Computed values

Within HSE06-D3(BJ) on r²SCAN+rVV10 geometries, a bilayer of α-In2Se3-type In2S3 (fourfold side up) on α-In2Se3-type In2S3 (fourfold side down) in AbBcA AcBbA stacking (at +4% biaxial strain, sites lettered from the bottom, anions in capitals) (remark: not checked against measurements; sensitive to the layer spacing, which this method didn't relax) is found to have a total energy relative to the AbBcA BaCcB stacking of 172.38 meV per unit cell.
Within HSE06-D3(BJ) on r²SCAN+rVV10 geometries, a bilayer of α-In2Se3-type In2Te3 (fourfold side up) on α-In2Se3-type In2Te3 (fourfold side down) midway between AbBcA BaCcB and AbBcA CbAaC stacking (sites lettered from the bottom, anions in capitals) (remark: not checked against measurements; a layer's own planes slip at some shifts, so it may keep its form only by symmetry; sensitive to the layer spacing, which this method didn't relax) is found to have a total energy relative to the AbBcA BaCcB stacking of 46.42 meV per unit cell.
a bilayer of α-In2Se3-type Ga2Te3 (fourfold side up) on α-In2Se3-type Ga2Te3 (fourfold side down) in AbBcA AcBbA stacking (sites lettered from the bottom, anions in capitals) was studied in r²SCAN+rVV10 (remark: not checked against measurements; a layer's own planes slip at some shifts, so it may keep its form only by symmetry), where its total energy relative to the AbBcA BaCcB stacking equals 103.97 meV per unit cell and its interlayer separation measured between the facing planes of atoms equals 4.215 Å.